{"formula": "monoclinic hafnium dioxide", "sg": "P2_1/c", "case": "substitutional As impurity at the O site (As_{O}), O sublattice position coordinated by 3 Hf atoms, mean separation 2.08 Å, total spin magnetization 0 μB (charge state +1), 1 μB (charge state 0)", "xc": "r²SCAN", "remark": "it has rearranged away from the named sites; a lower electronic state was found; one charge is never the lowest (negative U); such values missed their lab check", "Franck–Condon relaxation energy in charge state +1 after a vertical transition from charge state 0 [eV]": 1.53, "HR factor, q = +1, starting at the q = 0 geometry": 46, "effective mode energy in charge state +1, one-dimensional +1/0 configuration coordinate [meV]": 29, "Franck–Condon relaxation energy in charge state 0 after a vertical transition from charge state +1 [eV]": 1.69, "HR factor, q = 0, starting at the q = +1 geometry": 71, "effective mode energy in charge state 0, one-dimensional +1/0 configuration coordinate [meV]": 21}
{"formula": "beta-trisilicon tetranitride", "case": "substitutional Sb impurity at the N site (Sb_{N}), N sublattice position coordinated by 3 Si atoms, mean separation 1.74 Å, total spin magnetization 1 μB (charge state +1), 0 μB (charge state 0)", "xc": "DD-r2SCAN", "remark": "it has rearranged away from the named sites; one charge is never the lowest (negative U); such values missed their lab check", "Franck–Condon relaxation energy in charge state +1 after a vertical transition from charge state 0 [eV]": 1.20, "HR factor, q = +1, starting at the q = 0 geometry": 23, "effective mode energy in charge state +1, one-dimensional +1/0 configuration coordinate [meV]": 46, "Franck–Condon relaxation energy in charge state 0 after a vertical transition from charge state +1 [eV]": 1.34, "HR factor, q = 0, starting at the q = +1 geometry": 26, "effective mode energy in charge state 0, one-dimensional +1/0 configuration coordinate [meV]": 46}
{"formula": "m-zirconium oxide", "case": "substitutional Te impurity at the O site (Te_{O}), O sublattice position coordinated by 3 Zr atoms, mean separation 2.09 Å, total spin magnetization 0 μB (charge state 0), 1 μB (charge state -1)", "xc": "HSE", "remark": "from an extrapolated curve; such values missed their lab check", "Franck–Condon relaxation energy in charge state -1 after a vertical transition from charge state 0 [eV]": 0.65, "HR factor, q = -1, starting at the q = 0 geometry": 14}
{"formula": "elemental silicon", "case": "interstitial Hf atom (Hf_{i}), total magnetic moment 3 μB for q = +1 and 2 μB for q = 0", "xc": "r²SCAN", "remark": "the spin is unsure; such values missed their lab check", "Franck–Condon relaxation energy in charge state +1 after a vertical transition from charge state 0 [eV]": 0.05, "HR factor, q = +1, starting at the q = 0 geometry": 1.7, "effective mode energy in charge state +1, one-dimensional +1/0 configuration coordinate [meV]": 28, "Franck–Condon relaxation energy in charge state 0 after a vertical transition from charge state +1 [eV]": 0.04, "HR factor, q = 0, starting at the q = +1 geometry": 1.6, "effective mode energy in charge state 0, one-dimensional +1/0 configuration coordinate [meV]": 27}
{"formula": "indium gallium zinc oxide", "sg": "P2/m", "case": "O-site vacancy paired with a substitutional N impurity at the O site (V_{O}–N_{O}), cation-ordered, O sites with 2 Ga + 2 Zn (mean 2.03 Å) and 3 In + 1 Zn (mean 2.12 Å) neighbours, moment 0 μB in charge state +3 and 1 μB in charge state +2", "xc": "r²SCAN", "remark": "one charge is never the lowest (negative U); a lower electronic state was found; the pair isn't bound at some charges; an unsure charge correction; one charge would lose its carrier to a band; such values missed their lab check", "Franck–Condon relaxation energy in charge state +3 after a vertical transition from charge state +2 [eV]": 0.94}
{"formula": "α-quartz silicon(IV) oxide", "sg": "P3_221", "case": "substitutional C impurity at the O site (C_{O}), net magnetization 1 μB (q = +1), 2 μB (q = 0), metastable geometry for q = +1", "xc": "DD-r2SCAN", "remark": "one charge is never the lowest (negative U); such values missed their lab check", "Franck–Condon relaxation energy in charge state +1 after a vertical transition from charge state 0 [eV]": 1.24, "HR factor, q = +1, starting at the q = 0 geometry": 25, "effective mode energy in charge state +1, one-dimensional +1/0 configuration coordinate [meV]": 40, "Franck–Condon relaxation energy in charge state 0 after a vertical transition from charge state +1 [eV]": 1.36, "HR factor, q = 0, starting at the q = +1 geometry": 25, "effective mode energy in charge state 0, one-dimensional +1/0 configuration coordinate [meV]": 46}
{"formula": "4H-carborundum", "case": "interstitial Fe atom (Fe_{i}), total magnetic moment 2 μB for q = 0 and 1 μB for q = -1", "xc": "HSE", "remark": "such values missed their lab check", "Franck–Condon relaxation energy in charge state 0 after a vertical transition from charge state -1 [eV]": 0.43, "HR factor, q = 0, starting at the q = -1 geometry": 9.6, "effective mode energy in charge state 0, one-dimensional 0/-1 configuration coordinate [meV]": 38, "Franck–Condon relaxation energy in charge state -1 after a vertical transition from charge state 0 [eV]": 0.45, "HR factor, q = -1, starting at the q = 0 geometry": 10, "effective mode energy in charge state -1, one-dimensional 0/-1 configuration coordinate [meV]": 38}
{"formula": "corundum (aluminium oxide)", "case": "substitutional Se impurity at the O site (Se_{O}), total magnetic moment 1 μB for q = +1 and 0 μB for q = 0", "xc": "HISS", "remark": "one charge is never the lowest (negative U); such values missed their lab check", "Franck–Condon relaxation energy in charge state +1 after a vertical transition from charge state 0 [eV]": 1.23, "HR factor, q = +1, starting at the q = 0 geometry": 18, "effective mode energy in charge state +1, one-dimensional +1/0 configuration coordinate [meV]": 60, "Franck–Condon relaxation energy in charge state 0 after a vertical transition from charge state +1 [eV]": 1.30, "HR factor, q = 0, starting at the q = +1 geometry": 18, "effective mode energy in charge state 0, one-dimensional +1/0 configuration coordinate [meV]": 64}
{"formula": "monoclinic gallia", "case": "interstitial C atom (C_{i}), net magnetization 0 μB (q = 0), 1 μB (q = -1), metastable geometry for q = 0", "xc": "HSE", "remark": "a lower electronic state was found; from an extrapolated curve; such values missed their lab check", "Franck–Condon relaxation energy in charge state -1 after a vertical transition from charge state 0 [eV]": 5.48}
{"formula": "germanium", "case": "vacancy paired with a substitutional Bi impurity (V_{Ge}–Bi_{Ge}), total magnetic moment 1 μB for q = -2 and 0 μB for q = -3", "xc": "HISS", "remark": "such values missed their lab check", "Franck–Condon relaxation energy in charge state -2 after a vertical transition from charge state -3 [eV]": 0.07, "HR factor, q = -2, starting at the q = -3 geometry": 6.7, "effective mode energy in charge state -2, one-dimensional -2/-3 configuration coordinate [meV]": 11, "Franck–Condon relaxation energy in charge state -3 after a vertical transition from charge state -2 [eV]": 0.10, "HR factor, q = -3, starting at the q = -2 geometry": 8.4, "effective mode energy in charge state -3, one-dimensional -2/-3 configuration coordinate [meV]": 12}
{"formula": "aluminium nitride", "case": "substitutional C impurity at the N site (C_{N}), total magnetic moment 0 μB for q = +3 and 1 μB for q = +2", "xc": "HISS", "remark": "one charge is never the lowest (negative U); a lower electronic state was found; the spin is unsure; such values missed their lab check", "Franck–Condon relaxation energy in charge state +3 after a vertical transition from charge state +2 [eV]": 1.52, "HR factor, q = +3, starting at the q = +2 geometry": 31, "effective mode energy in charge state +3, one-dimensional +3/+2 configuration coordinate [meV]": 46, "Franck–Condon relaxation energy in charge state +2 after a vertical transition from charge state +3 [eV]": 1.55, "HR factor, q = +2, starting at the q = +3 geometry": 31, "effective mode energy in charge state +2, one-dimensional +3/+2 configuration coordinate [meV]": 46}
{"formula": "Si2N2O", "sg": "Cmc21", "case": "Zn on Si's site, net spin 1 μB at charge -1 and 0 μB at charge -2", "xc": "r²SCAN", "remark": "such values missed their lab check", "Franck–Condon relaxation energy in charge state -1 after a vertical transition from charge state -2 [eV]": 0.48, "HR factor, q = -1, starting at the q = -2 geometry": 6.6, "effective mode energy in charge state -1, one-dimensional -1/-2 configuration coordinate [meV]": 50, "Franck–Condon relaxation energy in charge state -2 after a vertical transition from charge state -1 [eV]": 0.56, "HR factor, q = -2, starting at the q = -1 geometry": 7.4, "effective mode energy in charge state -2, one-dimensional -1/-2 configuration coordinate [meV]": 56}
{"formula": "1T-hafnium(IV) sulfide", "case": "substitutional P impurity at the S site (P_{S})", "xc": "HSE", "remark": "unreliable, as a larger cell changes the relaxation energy greatly; not checked against measurements", "lattice relaxation energy for electron capture by the 0 charge state [eV]": 0.50, "mean phonon energy ħω for electron capture at q = 0 [meV]": 27}
{"formula": "ordered Hf0.5Zr0.5O2", "sg": "Pc", "case": "substitutional Mg impurity at the Hf site (Mg_{Hf}), net magnetization 1 μB (q = +1), 0 μB (q = 0), metastable geometry for q = 0", "xc": "HSE", "remark": "the same atoms are lower as another defect; from an extrapolated curve; such values missed their lab check", "Franck–Condon relaxation energy in charge state +1 after a vertical transition from charge state 0 [eV]": 1.26, "HR factor, q = +1, starting at the q = 0 geometry": 32}
{"formula": "HfSiO4", "sg": "I41/amd", "case": "vacancy of Hf, net spin 0 μB at charge 0 and 1 μB at charge -1", "xc": "HSE", "remark": "a lower electronic state was found; one charge is never the lowest (negative U); such values missed their lab check", "Franck–Condon relaxation energy in charge state 0 after a vertical transition from charge state -1 [eV]": 2.78, "Franck–Condon relaxation energy in charge state -1 after a vertical transition from charge state 0 [eV]": 4.58}
{"formula": "bixbyite indium sesquioxide", "case": "substitutional Ni impurity at the In site (Ni_{In}), In sublattice position coordinated by 6 O atoms, mean separation 2.18 Å, total spin magnetization 1 μB (charge state 0), 2 μB (charge state -1)", "xc": "HISS", "remark": "such values missed their lab check", "Franck–Condon relaxation energy in charge state 0 after a vertical transition from charge state -1 [eV]": 1.06, "HR factor, q = 0, starting at the q = -1 geometry": 24, "effective mode energy in charge state 0, one-dimensional 0/-1 configuration coordinate [meV]": 40, "Franck–Condon relaxation energy in charge state -1 after a vertical transition from charge state 0 [eV]": 1.39, "HR factor, q = -1, starting at the q = 0 geometry": 36, "effective mode energy in charge state -1, one-dimensional 0/-1 configuration coordinate [meV]": 36}